| crystal | space group | system | functional | remark | average electron effective mass [m_e] |
|---|---|---|---|---|---|
| B₆P₅N | #157 | - | DFT (PBE) | - | 0.34 |
| SnZnSe₂ | #160 | 2D form, 2L | PBE+D3 | - | 0.43 |
| BiSbSe₃ | #12 | 2D form, 2L | PBE+D3(BJ) | doubtful: differences from other cells or methods may come from unequal k-meshes, smearings or other settings | 0.16 |
| Cu₂WS₂Se₂ | #35 | 2D form, 1L | optB88-vdW | doubtful | 1.18 |